DFT results

## TiCuB (P-3m1), +3% biaxial strain in the (0001) plane, other dimensions held
r²SCAN results
remark: doubtful: the average over energy may be far from the value at the Fermi level itself, and can even change the other way
density of states within about 0.2 eV of the Fermi level: 0.422 states/eV per atom

## C2GaSiZr4 (#187), +1.2% biaxial strain in the (10-10) plane
BEEF-vdW results
density of states within about 0.2 eV of the Fermi level: 0.367 states/eV per atom

## Sn (#223)
GGA-PBEsol results
remark: doubtful: the k-mesh, or the interpolation on it, may be too coarse
density of states within about 0.2 eV of the Fermi level: 0.578 states/eV per atom

## CeCo3B2 (P6/mmm), +2% biaxial strain in the (0001) plane
GGA-PBEsol results
density of states within about 0.2 eV of the Fermi level: 0.673 states/eV per atom
energy relative to the unstrained cell: 8.592 meV/atom
mean in-plane stress, positive in tension: 5.689 GPa

## Sc6AlSn (P4/mmm), +1.5% shear strain between [001] and [100]
DFT-LDA results
density of states within about 0.2 eV of the Fermi level: 1.697 states/eV per atom

## rock-salt InTe
AM05 results
density of states within about 0.2 eV of the Fermi level: 0.474 states/eV per atom
mean Fermi velocity: 9.789 10⁵ m/s

## Au2HgSe3SiTe (#8), on the lattice of Ag2HgSiSe3Te
rMS-RPBEl results
density of states within about 0.2 eV of the Fermi level: 0.051 states/eV per atom

## LaIrSiP (P4/nmm)
r²SCAN results
density of states within about 0.2 eV of the Fermi level: 0.329 states/eV per atom
shear modulus (Hill average): 68.62 GPa
Young's modulus (Hill average): 171.7 GPa
elastic constant C11: 237.9 GPa
elastic constant C12: 109.1 GPa
elastic constant C13: 46.56 GPa

## C2FeY2 (#12), no spin
GGA-PBEsol results
density of states within about 0.2 eV of the Fermi level: 0.840 states/eV per atom
energy relative to the ferromagnetic start: 37.24 meV per Fe atom

## AcAgTeO6 (P312)
LAK results
density of states within about 0.2 eV of the Fermi level: 0.914 states/eV per atom

## Au2Ti (#139), -0.75% biaxial strain in the (110) plane
GGA-PBEsol results
density of states within about 0.2 eV of the Fermi level: 0.611 states/eV per atom
mean Fermi velocity: 2.009 10⁵ m/s
spin polarisation near the Fermi level: 31.35 %
largest spin moment on one atom: 0.195 μB
mean in-plane stress, positive in tension: -3.043 GPa

## CdCu7 (#225)
OFR2 results
density of states within about 0.2 eV of the Fermi level: 0.312 states/eV per atom

## Mn5Ru (#38)
r²SCAN+rVV10 results
density of states within about 0.2 eV of the Fermi level: 1.182 states/eV per atom

## PdRu6 (R-3m)
r²SCAN results
density of states within about 0.2 eV of the Fermi level: 1.102 states/eV per atom

## Al6CuRu3 (#156)
DFT-LDA results
density of states within about 0.2 eV of the Fermi level: 0.487 states/eV per atom

## NiPt2Zr (#139)
PBEsol+SOC results
density of states within about 0.2 eV of the Fermi level: 0.546 states/eV per atom

## 1T-SiTe2
LDA+SOC results
density of states within about 0.2 eV of the Fermi level: 0.452 states/eV per atom
mean Fermi velocity: 5.329 10⁵ m/s

## Al2InN2Sb (#8)
GGA-PBEsol results
density of states within about 0.2 eV of the Fermi level: 0.191 states/eV per atom

## ZnNi5 (Cmmm), -1.5% uniaxial strain along [100]
r²SCAN results
density of states within about 0.2 eV of the Fermi level: 0.936 states/eV per atom
spin polarisation near the Fermi level: -60.41 %
largest spin moment on one atom: 0.553 μB

## NaCl-type AsY
PBEsol+SOC results
density of states within about 0.2 eV of the Fermi level: 0.117 states/eV per atom

## Ag2AuIn (#123)
r²SCAN results
density of states within about 0.2 eV of the Fermi level: 0.272 states/eV per atom
mean Fermi velocity: 13.00 10⁵ m/s
shear modulus (Hill average): 22.09 GPa
Young's modulus (Hill average): 61.84 GPa
elastic constant C11: 122.7 GPa
elastic constant C12: 108.9 GPa

## Cu2GaZr (#194)
TPSS results
density of states within about 0.2 eV of the Fermi level: 0.450 states/eV per atom

## PbO2 (Fm-3m)
HSE06+D3(BJ) results
density of states within about 0.2 eV of the Fermi level: 0.174 states/eV per atom
mean Fermi velocity: 2.147 10⁵ m/s

## C4Ta2WZr (#12)
DFT-LDA results
density of states within about 0.2 eV of the Fermi level: 0.375 states/eV per atom